Q: What does PBEsol give for the V_Rb⁰ defect in Rb2PdF3Br (Amm2) (28-atom supercell, referenced to the pure elements)?
A: The formation energy E_f is 4.1 eV.